DFT results

Within PBEsol, Pt2Te3 in R-3c is found to have a near-Fermi-level density of states (DOS, window half-width ≈ 0.4 eV) of 0.472 states/eV per atom.